Simulation summary

Q: What does r²SCAN give for VLi2NaO4 (Pc, no. 7)?
A: The magnetic moment is 0.0 μB per atom.

Q: What does r²SCAN+D4 give for C2HPN2 (Cm, no. 8)?
A: The magnetic moment is 0.0 μB per atom.

Q: What does r²SCAN+rVV10 give for Ba2SbI (Fd-3m, no. 227)?
A: The magnetic moment is 0.0 μB per atom.

Task: estimate the r²SCAN result for Mn6SmGe6 (P6/mmm, no. 191) (remark: 4f moments left out).
Answer: magnetic moment 0.0 μB per atom